Computed values

At the DFT-r2SCAN level, a (11-20) slab of RaRhF6 (No. 166) (3.8 Å slab) shows an ionization energy of 7.01 eV.

According to DFT-PBEsol, the neutral V_Al defect (next to 3 N) in GaAlNAs (No. 8) (36-atom supercell) has a maximum displacement of a host atom from its unrelaxed position of 0.425 Å.

According to DFT-r2SCAN, the Pb_Sb defect in Au7AgIn2Sb2 (No. 139) (1 out of 4) has a substitutional energy of -0.11 eV.

At the DFT-HSE06 level, an atomically thin sheet of ZrTiSe4 shows an a of 3.673 Å, a b-axis length of 6.368 Å, a mean nearest-neighbour distance of 2.585 Å, a separation of the outermost nuclei along the surface normal of 3.116 Å and an average nearest-neighbor distance around Zr (CN = 6) of 2.668 Å.